{"compound": "Ir(111) slab with a p(2×2) array of O adatoms in threefold fcc positions (¼ monolayer)", "system": "Cl atom (bonded to Mo, and to Ir of the surface; one of 2 alike) of intact adsorbed MoO2Cl2, coverage 0.98 per nm²", "method": "r2SCAN ΔSCF on r2SCAN+rVV10 geometries", "remark": "its lab check passed, but had no case like this; a bond of the surface opens", "binding energy of the Cl 2p3/2 photoemission line (zero at the Fermi level, calibrated using one measured line) [eV]": 198.30}
{"compound": "Ru(0001), with a quarter layer of O in hcp hollows (2×2)", "system": "Cl atom (in Cl2Ge; bonded to Ge) of reacted GeCl4 (split into Cl2Ge (on O and Ru) and 2 × Cl (on Ru)), coverage 0.99 per nm²", "method": "r2SCAN ΔSCF on r2SCAN+rVV10 geometries", "remark": "its lab check passed, but had no case like this; other products may be lower", "binding energy of the Cl 2p3/2 photoemission line (zero at the Fermi level, calibrated using one measured line) [eV]": 198.47}
{"compound": "CH3-functionalized a-SiO2 with 4.1 Si-CH3 sites per nm²", "system": "Cl atom (bonded to Si of the surface) of reacted HfCl4 (split into Cl3Hf (on O) and Cl (on Si)), coverage 0.69 per nm²", "method": "r2SCAN ΔSCF on r2SCAN+rVV10 geometries", "remark": "its lab check passed, but had no case like this; one small patch, and a learned potential made the glass; other products may be lower", "Cl 2p3/2 XPS peak position on a binding-energy scale zeroed at the adsorbate-free surface's vacuum level and calibrated with one measured line [eV]": 204.70}
{"compound": "fluorine-passivated Si(111) surface with one F per outermost Si atom", "system": "Cl atom (bonded to Si of the surface) of reacted HfCl4 (split into Cl3FHf (with F from the slab, on F) and Cl (on Si)), coverage 0.87 per nm²", "method": "PBEsol ΔSCF on r2SCAN+rVV10 geometries", "remark": "its lab check passed, but had no case like this; an idealized termination; other products may be lower", "Cl 2p3/2 XPS peak position on a binding-energy scale zeroed at the adsorbate-free surface's vacuum level and calibrated with one measured line [eV]": 205.27}
{"compound": "O(2×1)/Mo(110) with threefold-hollow adsorption at θ_O = 0.5", "system": "Cl atom (bonded to Ta, and to 2 Mo of the surface; one of 2 alike) of intact adsorbed TaCl5, coverage 0.89 per nm²", "method": "r2SCAN ΔSCF on r2SCAN+rVV10 geometries", "remark": "its lab check passed, but had no case like this; at best metastable, as a reacted form is lower", "binding energy of the Cl 2p3/2 photoemission line (zero at the Fermi level, calibrated using one measured line) [eV]": 198.90}
{"compound": "hydroxylated α-Al2O3(1-102), with 4.1 terminal OH and 4.1 bridging OH per nm²", "system": "Cl atom (in Cl3Hf; bonded to Hf) of the adsorbed product of the step O-H* + HfCl4 → O-HfCl3* + HCl, coverage 0.82 per nm²", "method": "HSE06 ΔSCF on r2SCAN+rVV10 geometries", "remark": "its lab check passed, but had no case like this; the product may have lower forms", "Cl 2p3/2 XPS peak position on a binding-energy scale zeroed at the adsorbate-free surface's vacuum level and calibrated with one measured line [eV]": 203.79}